Simulation summary

At the DFT (LDA) level, the (10-10) Al3CuTi2 surface [P6_3/mmc] (13.3-Å-thick slab) (remark: doubtful: it includes the strain energy of another functional's geometry) shows a surface energy per unit area of 1.97 J/m2. At the SOGGA level, the (010) TiZr2HfN4 surface [C2/m] (7.9-Å-thick slab) (remark: doubtful: it includes the strain energy of another functional's geometry) shows a surface energy per unit area of 3.04 J/m2. According to r²SCAN+rVV10, the (100) In2Ni surface [Fddd] (7.9-Å-thick slab) has a surface energy per unit area of 1.05 J/m2. According to r²SCAN+SOC, the (10-10) AgAu5 surface [P-62m] (8.6-Å-thick slab) (remark: doubtful: it includes the strain energy of another functional's geometry) has a surface energy per unit area of 1.12 J/m2. According to r²SCAN+D4, the (11-20) Hg2K2AsSb surface [P3m1] (4.7-Å-thick slab) has a surface energy per unit area of 0.36 J/m2. According to r²SCAN+SOC, the (0001) SnPd2Se3 surface [P-3m1] (15.0-Å-thick slab) (remark: doubtful: it includes the strain energy of another functional's geometry) has a surface energy per unit area of 0.28 J/m2. At the MACE-MPA-0 (machine-learned potential) level, the (110) surface of ScZr4Co5 [P4/mmm] (8.9 Å film) shows a surface energy per unit area of 1.50 J/m2. According to DFT (r2SCAN), the (100) ScSrAs surface [P4/nmm] (6.4-Å-thick slab) has a surface energy per unit area of 0.82 J/m2. According to DFT (r2SCAN), the (100) InMg6Ba2 surface [C2/m] (5.3-Å-thick slab) has a surface energy per unit area of 0.52 J/m2. According to DFT (r2SCAN), the (110) tetratantalum hafnium pentacarbide surface [I4/m] (10.0-Å-thick slab) has a surface energy per unit area of 2.72 J/m2. According to DFT (r2SCAN), the (100) AuKBr3 surface [C2/m] (10.8-Å-thick slab) has a surface energy per unit area of 0.15 J/m2. At the DFT (r2SCAN) level, the (010) AlGa4As5 surface [Cm] (6.0-Å-thick slab) shows a surface energy per unit area of 0.79 J/m2. According to DFT-PBEsol, the (110) In2Ag2Au7 surface [C2/m] (18.6-Å-thick slab) has a surface energy per unit area of 0.97 J/m2. According to DFT-PBEsol, the (100) Zn2Zr4S surface [C2/m] (13.3-Å-thick slab) has a surface energy per unit area of 1.97 J/m2. At the HISS level, the (10-10) Pd7Pt2 surface [P-62m] (6.6-Å-thick slab) (remark: doubtful: it includes the strain energy of another functional's geometry) shows a surface energy per unit area of 1.47 J/m2. At the DFT (LDA) level, the (010) AuRbCsP surface [Ama2] (15.2-Å-thick slab) (remark: doubtful: it includes the strain energy of another functional's geometry) shows a surface energy per unit area of 0.62 J/m2.